Calculations on BaSr2CaSnSeS4 (space group P1) with r²SCAN+rVV10 yield a cell volume per atom of 28 A^3/atom. Calculations on Bi2FeScO6 (space group P21) with r²SCAN+U yield a crystallographic density D_x of 7.82 g/cc and an energy relative to competing phases of 32 meV atom⁻¹. With r²SCAN's bands fitted to HSE06's (with spin-orbit coupling), we obtain for GaPSe4 (space group P-42c) a band-gap energy of the bands employed, from HSE06 with spin-orbit coupling (SOC) of 2.32 eV. Calculations on MoSiP2S (space group P3m1) (temperature: 300) with r²SCAN+rVV10 yield a lattice thermal conductivity κ_L in the c direction at room temperature from the phonon BTE with the r2SCAN functional of 3.80 W/m-K. Calculations on Mn3FeGe2 (space group Ibam) with r2SCAN meta-GGA yield a maximum magnetic moment on an individual atom of 3.72 μ_B, a saturation magnetization of 0.00 T, a magnitude of the spin polarization at the Fermi level of 0.00 % and a lowest energy among non-FM spin configurations, referenced to FM of -18 meV per magnetic atom. In experiments on ThSi2 (P6/mmm), the density is 7.828 g/cm³ (hexagonal, X-ray). Calculations on ThSi2 (space group P6/mmm) with r2SCAN meta-GGA yield a crystallographic density D_x of 7.81 g/cc, an atomization energy per atom of 5.71 eV/atom and a DOS at the Fermi level of 0.428 per eV per atom. Calculations on the (10-10) surface of Ga2Si3Se2 (space group P-3m1) with r²SCAN+rVV10 yield a surface energy of 1.2 J/m2. Calculations on Tc7C (space group R-3) (spin-orbit: if heavy) with r2SCAN meta-GGA yield a logarithmic average phonon frequency ω_log in r2SCAN, including any spin-orbit correction of 16.9 meV, a London magnetic penetration depth of the defect-free crystal (r2SCAN plus any SOC correction) of 61 nm, a r2SCAN superconducting coherence length in the clean limit, including any spin-orbit correction of 8 nm, a relative spread of the superconducting gap over the Fermi surface (r2SCAN, with any SOC correction) of 16 % and a λ × mean-squared phonon energy from r2SCAN (SOC correction included, if any) of 635 meV².